DFT results

rutile-structured TiO2 with Sb-for-Ti substitutions and Ti vacancies (4 and 1, respectively, per 16 f.u.) (zero-stress geometry in C2/m, lowest-energy atomic arrangement found, directions of the perfect rutile cell, taking a ≤ b) was studied in DFT (LDA) (remark: the same calculation in r2SCAN+rVV10 missed its lab check; the rutile cell can't hold a distortion that may lower it; undoped rutile TiO2 comes out much too soft), where its a-axis soft-mode frequency equals 68 cm^-1, its soft-mode wavenumber along b equals 68 cm^-1, its soft-mode frequency ωs in the c direction equals 113 cm^-1, its fraction of the a-axis ionic permittivity due to the soft mode equals 0.46, its soft-mode fraction of the ionic dielectric constant along b equals 0.41 and its relative contribution of the soft mode to the lattice dielectric constant along c equals 0.12.
tetragonal (P42/nmc) HfO2 with Se on 3.12% of the anion sites (stress-free, Hf32O62Se2 cell) was studied in r2SCAN+rVV10 (remark: the tetragonal cell is distorted, and is tetragonal only on average), where its Q_Bader(Hf), mean equals 2.71 e, its Q_Bader(O), mean equals -1.36 e and its Q_Bader(Se), mean equals -1.06 e.
monoclinic HfO2 (P21/c) alloyed with Ba and W at 3.12% and 3.12% of the metal sites, respectively (no applied stress, one SQS realization with cell contents Hf30BaWO64) was studied in DFT (LDA) (remark: not checked against measurements), where its shortest axis of the pseudocubic unit cell equals 5.068 Å, its intermediate pseudocubic lattice parameter equals 5.163 Å and its long-axis lattice parameter of the pseudocubic cell equals 5.204 Å.
Within DFT-r2SCAN, an In atom (bonded to 6 O; 3.79 Å from the defect) at interstitial H (charge +1; as a hydroxyl; nearest metals In at 2.4 Å, In at 2.4 Å, In at 2.8 Å, In at 2.9 Å and In at 2.9 Å) in indium gallium oxide (amorphous, 3 In per 1 Ga) (remark: such values missed their lab check, which had only other elements; a learned potential made the glass) is found to have a ¹¹⁵In quadrupolar coupling constant C_Q of -337 MHz and an EFG asymmetry parameter η of 0.51.
The Si–Li complex (Si_Ga–Li_Ga) in wurtzite GaN (global-minimum configuration found for each charge state) was studied in DD-r2SCAN (remark: not checked against measurements), where its minimum eigenvalue of the elastic dipole tensor P(q = +1), electron chemical potential at the VBM (positive for a defect that expands the host) equals -6.2 eV, its elastic dipole P_mid (intermediate eigenvalue, positive for outward expansion of the crystal), charge +1, EF = VBM equals -3.0 eV and its largest elastic dipole eigenvalue at charge +1, Fermi energy at the valence-band maximum (positive if the lattice expands) equals 2.2 eV.
A C atom (in CHO; bonded to H and O, and to O of the surface) of reacted CO (turned into CHO2 (with OH from the slab, on Ge)) on Ge(100)-(2×1), with one OH and one H on each dimer, and every OH on the same side of the row (coverage 0.78 per nm²) was studied in r2SCAN on r2SCAN+rVV10 geometries (remark: other products may be lower), where its ground-state QTAIM charge of C equals 1.62 e.
A Sb atom occupying a Te lattice site (Sb_Te) in zinc-blende CdTe was studied in DFT-HSE06 (remark: a further charge may be stable; not checked against measurements), where its most positive stable charge equals 0.00 e and its lowest charge state that is stable equals -1 e.
The H–C complex (H_i–C_N) in BN in F-43m (charge 0, Cs symmetry, local vibrational mode: the 2nd highest of 2, a bend or wag of H across its bond to C) was studied in DFT-r2SCAN, where its fraction of the mode's kinetic energy localized on the defect's H atom equals 0.81, its higher of the kinetic energy distribution (KED) fractions for the 2 boron atoms 1.40 Å from the defect's hydrogen equals 0.07, its lesser of the fractional contributions to the mode kinetic energy from the 2 B neighbours 1.40 Å away from the H of the defect equals 0.07, its fraction of the mode's kinetic energy localized on the defect's C atom equals 0.04 and its angle between ⟨110⟩ and the displacement of the defect H atom equals 0 °.
Within RPBE on r2SCAN+rVV10 geometries, one V atom on free-standing monolayer 1T-PtS2 with two S vacancies, one in each face and as close as they can be (remark: not checked against measurements; may not be converged; the empty opening is metastable; a trap on the path costs more to leave) is found to have a barrier to cross the sheet from its landing position of 0.41 eV.
The reaction PHC(CH3)3* → PC(CH3)3* + H* (decomposition of an adsorbed fragment; the group's H moves to a surface Ge atom that is three or more bonds from its site, and its P atom bonds to a surface Si atom that is two bonds from its site) at the two atoms of one dimer (Si-PHC(CH3)3 and Si-H) on otherwise clean Si0.5Ge0.5(001)-(2×1) coherently strained to Si (−2.0% strain) (2.36 nm² supercell) was studied in transition-state theory on RPBE//r2SCAN+rVV10 (remark: r2SCAN+rVV10 missed its lab check on barriers; may be too high, as neighbouring dimers tilt alike at a saddle; one random arrangement of the alloy), where its log10 of k in 1/s for the activated step at a temperature of 400 °C equals 7.9, its log10 of k in 1/s for the activated step at a temperature of 600 °C equals 9.0, its log10 of k in 1/s for the activated step at a temperature of 800 °C equals 9.7 and its log10 of k in 1/s for the activated step at a temperature of 1000 °C equals 10.3.
Within ωB97X-D3(BJ), the gas-phase ligand exchange B(CH2CH3)2(CH3) + Zn(C2H5)2 → B(CH2CH3)3 + Zn(C2H5)(CH3) is found to have a distance between the newly bonded B and C atoms in the first product of 1.58 Å, a Mayer bond order of the first product's new boron–carbon bond of 1.12, a Hirshfeld charge of B in the first product of 0.19 e, a Zn-C distance (new bond, second product) of 1.94 Å, a BO_Mayer(Zn–C) of the new bond in product 2 of 1.01 and a Hirshfeld atomic charge of Zn in the second reaction product of 0.48 e.
Within ωB97M-V/C-PCM//B3LYP-D4, Sb-O bond breaking in the native-oxide cluster model Sb(OH)2-OSb(OH)2 of an III-V compound of Sb, attacked by H3PO4 in aqueous solution (associative pathway, 3 additional explicit waters, etchant concentration 1 mol/L) (remark: this method missed its lab check) is found to have a ΔG of the reactant complex vs. separated reactants (25 °C) of 12.2 kJ/mol.
a polar o-phase (Pca21) HfO2 (100) film with 6 layers of metal ions and vacuum on both sides (polar axis [001], replacements of 3 O by 2 N, 1 per side per 25 Å² cell) was studied in r2SCAN+rVV10 (remark: not checked against measurements; the bare film is only metastable), where its ΔE per 3 O → 2 N substitution (vs. bare film, NH3 in, H2O out, negative if favorable) equals 5.483 eV and its IP − IP_bare (each from the bulk valence band edge and averaged over both faces) equals 0.20 eV.
Within RPBE//rev-vdW-DF2, carbon adatom on the aluminum-terminated Ni2Al3(10-11) surface (remark: the same calculation in rev-vdW-DF2 missed its lab check) is found to have an E_f (vs. CH4(g), H2(g)) of 1.38 eV.
Within DFT-HSE06, a Ti atom occupying a La lattice site (Ti_La) in A-type La2O3 (spin magnetic moments of 1 and 0 μB in charge states 0 and -1, respectively, metastable in charge state 0) (remark: the spin is unsure; a lower electronic state was found; one vibration describes it poorly; such barriers missed their lab check, and real ones can be far lower) is found to have a classical barrier to electron trapping by the defect in charge state 0, from configuration-coordinate curves of 0.16 eV and an activation barrier for capture of an electron at charge 0, Marcus model of 0.07 eV.
Within HSE06-D3//r2SCAN+rVV10, GaMe3 adsorbed on bare Si(111), with adatoms and rest atoms (2×2) (adsorbed as the whole molecule, 0.65 per square nanometre) (remark: the same calculation in r2SCAN+rVV10 missed its lab check; at best metastable, as a reacted form is lower in r2SCAN+rVV10) is found to have a binding energy to the surface (negative if bound) of -1.11 eV.
Within harmonic transition-state theory on rev-vdW-DF2, the reaction Si2Cl6* → SiCl2SiCl3* + Cl* on Si-terminated PtSi(011) (axes b < a < c) precovered with 5.1 F per nm² (1.58 nm² cell) (remark: this method missed its lab check on clean surfaces' barriers; the layer rearranges into a higher form than its reference, and a lower one may exist; may be too fast, as any rise to the separated fragments isn't counted) is found to have a base-10 logarithm of the forward reaction rate constant in s⁻¹ at 200 °C of -17.7, a base-10 logarithm of the forward reaction rate constant in s⁻¹ at 300 °C of -12.5, a base-10 logarithm of the forward reaction rate constant in s⁻¹ at 400 °C of -8.8 and a base-10 logarithm of the reaction probability per incident gas molecule at 300 °C, if not blocked by the layer of -26.3.
The Ti–C complex (Ti_Si–C_Si) in β-Si3N4 (charge -3, spin 1/2, about C1 symmetry, nucleus: N with 2 Si at 1.67 Å and 1 Ti at 2.04 Å, 2.04 Å from the atom with the most spin) was studied in DFT-HSE06, where its isotropic hyperfine parameter A_iso of ¹⁴N equals -4.46 MHz, its dipolar hyperfine coupling T of ¹⁴N (A∥ = A_iso + 2T) equals -0.53 MHz, its ¹⁴N nuclear quadrupole coupling constant equals 1.21 MHz, its EFG asymmetry parameter η equals 0.65, its N↑ − N↓ in the atom's Voronoi cell equals 0.014 electrons and its s-projected spin magnetization within the atom's PAW sphere equals -0.002 electrons.
Within LAK on r2SCAN geometries, Be-doped cubic BN (F-43m) with 1.56% of the B sites substituted (1.3×10²¹ cm⁻³) (neutral dopants in a periodic supercell, undoped r2SCAN lattice parameters, without SOC) (remark: the same calculation in HSE06 missed its lab check) is found to have a m*h,opt of 0.759 mₑ and an unscreened plasma energy ħω_p of 1.55 eV.
Mg on Al's site next to Mg on Al's site in alpha-Al2O3 in R-3c (charge 0, spin 1, about Ci symmetry, nucleus: O with 4 Al at 1.87 to 2.04 Å, 2.51 Å from the atom with the most spin, mean of 2 alike) was studied in r2SCAN on HSE06 geometries, where its N↑ − N↓ in the atom's Voronoi cell equals 0.148 electrons.
Rh on Ru's site in Ru2Al3 in I4/mmm (rich limits set by the pure elements or spontaneous vacancies, ignoring other compounds) was studied in RPBE on r2SCAN geometries (remark: not checked against measurements), where its heat of solution of bulk rhodium at the Ru-rich limit equals -0.76 eV and its heat of solution of bulk rhodium at the Al-rich limit equals -2.45 eV.
a single Zr-for-Ta substitution 0.9 Å deep in the N-terminated ε-TaN(10-11) slab was studied in rev-vdW-DF2, where its Zr height above the topmost atoms of the clean surface equals -0.74 Å, its off-site displacement of Zr equals 0.15 Å, its nearest-neighbor Zr–N distance equals 2.11 Å, its nearest-neighbor Zr–Ta distance equals 2.99 Å, its Bader charge on Zr equals 1.67 e and its max. host atom displacement equals 0.17 Å.
ZrCpCl3_ads + AlI3_ads → ZrCpCl2_ads + AlClI3_ads on Al-terminated D0_23-ZrAl3(110) was studied in rev-vdW-DF2 (remark: the saddle has no imaginary mode on a rigid slab; the saddle is mainly another motion than the bond's breaking; further bonds break past the saddle), where its dTS(Zr-Cl), breaking bond equals 2.68 Å, its length of the forming Cl-Al bond in the transition state equals 3.25 Å, its total net Bader charge of the adsorbed species in the TS geometry equals -2.33 e and its zero-point energy correction to the forward activation energy equals 0.00 eV.
Within PBE0-D3(BJ)/SMD//B3LYP-D4, the Si–H bond of SiH2(GeH3)–H, a SiGe cluster model, cleaved by OH⁻ with N(CH3)4⁺ in water (with 3 extra waters treated explicitly, 1 mol L⁻¹ preassembled etchant, via an associative path other than the lowest path identified) (remark: this method missed its lab check) is found to have an activation free energy at 25 °C (largest rise from the reactants or any earlier minimum) of 66.7 kJ/mol.